Calculated properties

Crystal & Space group & System & Functional & Remark & Result \\
\hline
acetic acid adsorbed on α-cristobalite SiO2(101) with 4.9 single silanols per nm² & - & coverage 0.61 per nm², intact & r2SCAN+rVV10 & - & shortest hydrogen bond (O-H···O, from the surface's H to the acceptor) 1.66 Å; largest change in C-O bond length on adsorption -0.042 Å; largest change in O-H bond length on adsorption 0.025 Å; largest change in C-H bond length on adsorption 0.009 Å \\
a-Si3N4 with 4.3 NH2/nm² and 4.3 NH/nm² & - & surface Si atom (bonded to 3 N, and to C of the adsorbate; 1.8 Å below the adsorbate-free surface's top heavy atom) beside reacted 3-hexyne (inserted into a surface Si-N bond), adsorbate coverage of 0.86 per nm² & r2SCAN+rVV10 & one small patch, and a learned potential made the glass; the surface is metastable, as it has a lower form; other products may be lower & shortest bond length Si-N 1.73 Å; longest bond length Si-N 1.79 Å; bond length Si-C (to the adsorbate) 1.85 Å \\
O-for-N substitution in the TiN(001)/a-Ta2O5/TiN(001) stack & - & electrode termination layer at interface 1, bonded to 1 Ta and 5 Ti atoms, sheet density 8.6×10¹³/cm² & GGA-PBEsol & one site in one model; the oxide holds a little charge at the Fermi level; only its sign was checked against measurements & shift of the electron barrier (positive if the effective work function rises) -0.13 eV \\
fluorine incorporated in place of oxygen in an amorphous oxide of In, Ga and Zn in the atomic ratio 1:3:2 & - & fourfold O site in the pristine host with Ga at 1.89 Å and Zn at 1.99, 1.99 and 2.00 Å, E_F = E_C, ½F2 and ½O2 as references & HISS & a learned potential made the glass; not checked against measurements; one site in one model & formation energy (charge +1) -0.18 eV \\
amorphous InGaZnO4 & - & Ga atom (bonded to 4 O; 3.94 Å from the defect) at an O vacancy holding one H (charge +1; as H on metal; the missing O was bonded to 2 In and 1 Zn; nearest metals In at 2.1 Å, In at 2.1 Å, Zn at 2.3 Å, Ga at 2.9 Å and Zn at 3.1 Å) & r²SCAN & such values missed their lab check; a learned potential made the glass; the structure isn't a minimum in HSE06 & quadrupole coupling C_Q of ⁷¹Ga 12.9 MHz; field-gradient asymmetry η 0.89 \\
gas-phase dissociation CoCl(tmeda)⁺ → CoCl + tmeda⁺ & - & tmeda: tetramethylethylenediamine & ωB97M-V//ωB97X-D3(BJ) & not checked against measurements; the double hybrid and the other functionals disagree & dissociation energy at 0 K 3.83 eV \\
bare α-Al2O3(0001) & - & Ru atom (bonded to 10 C, and to Al of the surface) of intact adsorbed Ru(EtCp)2, coverage 0.73 per nm² & r2SCAN ΔSCF on r2SCAN+rVV10 geometries & not checked against measurements; less sure for a transition metal in a compound & core-level Ru 3d5/2 binding-energy shift (relative to Ru bonded to 10 C in gaseous Ru(EtCp)2) 0.69 eV; initial-state part of the Ru 3d5/2 shift (relative to Ru bonded to 10 C in gaseous Ru(EtCp)2) 1.57 eV; final-state (screening) part of the Ru 3d5/2 shift (relative to Ru bonded to 10 C in gaseous Ru(EtCp)2) -0.88 eV \\
amorphous oxide of In and Ga in the atomic ratio 1:5 & - & O atom (bonded to 1 In and 2 Ga; 2.67 Å from the defect) at an O vacancy holding one H (charge +1; as H on metal; the missing O was bonded to 3 Ga; nearest metals Ga at 1.8 Å, Ga at 1.8 Å, Ga at 2.2 Å, Ga at 3.5 Å and Ga at 3.9 Å) & LAK on r2SCAN geometries & such values missed their lab check; a learned potential made the glass & quadrupole coupling C_Q of ¹⁷O 5.28 MHz \\
PtAl2 & Fm-3m & fluorite-type structure, in tension along [100], other stresses relaxed & RPBE & past the first instability in r2SCAN & true tensile stress (at 40% tensile strain) 29.2 GPa; true tensile stress (at 42.5% tensile strain) 30.4 GPa; true tensile stress (at 45% tensile strain) 31.3 GPa; true tensile stress (at 47.5% tensile strain) 31.9 GPa; true tensile stress (at 50% tensile strain) 32.3 GPa; true tensile stress (at 52.5% tensile strain) 32.5 GPa \\
MoCl5* + SiH3* → MoCl4* + SiH3Cl* on Mo(110) & - & - & r2SCAN+rVV10//rev-vdW-DF2 & this method puts whole depositions too far uphill & reaction energy (each species adsorbed separately) -0.29 eV \\
B20 CoSi & P213 & In on Co's site & RPBE & not checked against measurements & relaxation volume 15.0 Å³; slope of the formation energy with tensile biaxial strain in the (001) plane -235 meV/%; slope of the formation energy with tensile strain under uniaxial stress along [100] -84 meV/% \\
amorphous WO3 with 4.1 OH per nm² (a model of tungsten's native oxide) versus methylated amorphous SiO2 (a model of SiOCH), with 2.8 Si-CH3 and 1.4 OH per nm² & - & initial uptake of bis(ethylcyclopentadienyl)ruthenium after the inhibitor (dimethylamino)trimethylsilane (100 Pa; a full layer wherever it stays), precursor supplied at 10 Pa & transition-state theory on r2SCAN+rVV10 (no better than guessing on published processes) & this method missed its lab check on sticking probabilities; first steps on ideal surfaces, not a film's selectivity; one patch of a glass that a learned potential made; the slab may have a lower form; this approach missed its lab check on selectivity; uptake on oxidised W is rough & log10 of the uptake rate on oxidised W over that on SiOCH (150 °C) -10.3; log10 of the uptake rate on oxidised W over that on SiOCH (250 °C) -9.3; log10 of the uptake rate on oxidised W over that on SiOCH (350 °C) -8.5 \\
bilayer of GaSe-type Ga2SSe (Se-Ga-Ga-S from the bottom) on H-MoTe2 in AbA CaaC stacking & - & stacking order: bottom → top, anions: uppercase, in-plane lattices: strained to match & rev-vdW-DF2 with spin-orbit coupling & not checked against measurements & valence band maximum relative to the vacuum above (at K) -5.235 eV; share of the valence band maximum on layer 1 from the bottom 100 %; share of the valence band maximum on layer 2 from the bottom 0.00 %; conduction band minimum relative to the vacuum above (at K) -4.408 eV; share of the conduction band minimum on layer 1 from the bottom 100 %; share of the conduction band minimum on layer 2 from the bottom 0.00 % \\
unsupported (101) nanosheet comprising 8 cationic layers of orthorhombic Pca21-ZrO2 & - & polarized along c, with F⁻ and H⁺ adsorbed on the positive and negative surfaces respectively, each at a coverage of 1 per 37 Å² & r2SCAN+rVV10 & not checked against measurements & mean cation Bader charge in cation layer 7 (counted from the polarization's positive face) 2.68 e; mean cation Bader charge in cation layer 8 (counted from the polarization's positive face) 2.61 e \\
reaction Ru(EtCp)2(g) + SiH4(g) → RuSi(s) + 2 cyclo[C(CHCH3)CHCHCHCH](g) + 3 H2(g) & - & - & ωB97M-V with measured sublimation enthalpies and rev-vdW-DF2's formation energy of the solid & this method missed its lab check & reaction enthalpy at 298 K 1.18 eV \\
gaseous Si(CF3) & - & name: (trifluoromethyl)silicon & ωB97M-V//ωB97X-D3(BJ) & - & Si 3p share of the extra electron's orbital in the relaxed anion 94 %; root-mean-square radius of the extra electron's orbital in the relaxed anion 1.9 Å \\